## Ga7Te10 (R32), neutral Ga vacancy (site 1 of 3), 34-atom cell
GGA-PBE results
mean outward shift of the defect site's first shell of neighbours: 0.151 Å
largest shift of a host atom: 1.430 Å

## tantalum niobium oxide (TaNbO$_{5}$) (P2/m), Zr$_{\mathrm{Nb}}$ defect, 1 in 4
GGA-PBEsol results
calculated widest gap near the Fermi level: 2.008 eV
calculated gap between filled and empty levels: 0.000 eV